Computed values

crystal, symmetry, method, optimally tuned α_SR [%], spatial spread of the Wannier orbital on which the hybrid functional is tuned [Å²]
wurtzite BAs, P63mc, an optimally tuned hybrid (PBE-based), 22.8, 3.17
kesterite CZSiS, "I-4, tetragonal", an optimally tuned hybrid (PBE-based), 25.4, 3.65
Cs2GeICl3, "Pnma, orthorhombic", an optimally tuned hybrid (PBE-based), 49.8, 2.70
h-yttrium indate, -, an optimally tuned hybrid (PBE-based), 26.0, 1.20
Sr2Br3F13, "P-1, triclinic", an optimally tuned hybrid (PBE-based), 60.2, 2.53
Cd2PI, "I-42d, tetragonal", an optimally tuned hybrid (PBE-based), 25.6, 3.68
CaHgO2, R-3m, an optimally tuned hybrid (PBE-based), 24.5, 1.04
CaAgTeF, P4/nmm, an optimally tuned hybrid (PBE-based), 29.9, 2.93
barium orthotellurate, "P-1, triclinic", an optimally tuned hybrid (PBE-based), 24.7, 1.70
bismuth magnesium titanate, "P21/c, monoclinic", an optimally tuned hybrid (PBE-based), 18.7, 1.92
Pd2I3Br, "P-1, triclinic", an optimally tuned hybrid (PBE-based), 35.4, 2.41
strontium lutetium oxide, "Cmcm, orthorhombic", an optimally tuned hybrid (PBE-based), 28.5, 1.26
orpiment (As2S3), P21/c, an optimally tuned hybrid (PBE-based), 23.7, 2.30
CsLaS2, "R-3m, rhombohedral", an optimally tuned hybrid (PBE-based), 31.4, 2.70
YCu3Sc2S6, P31m, an optimally tuned hybrid (PBE-based), 31.0, 2.28
InAl2F7, "Pmc21, orthorhombic", an optimally tuned hybrid (PBE-based), 49.7, 4.77
CuCd2AlTe4, "I-4, tetragonal", an optimally tuned hybrid (PBE-based), 34.7, 3.43
InGa3N4, "P-43m, cubic", an optimally tuned hybrid (PBE-based), 19.1, 2.02